Computed values

HSE run on AgCdBr3 [R-3] finished: volume = 31.2 Å³/atom
r²SCAN run on LiFeIr₃Al [Amm2, No. 38] finished: volume = 12.9 Å³/atom